Compound, Case, Theory, Remark, Magnitude of the difference between its faces' vacuum levels [eV]
isolated slab with 6 metal-atom layers built from bulk ferroelectric Pca21 HfO₂ in the (100) orientation, "polar axis: c, adsorbed H₂O: 1 per face, cell area: 25 Å²", r2SCAN on r2SCAN+rVV10 geometries, not checked against measurements; sensitive to the arrangement of H, 0.00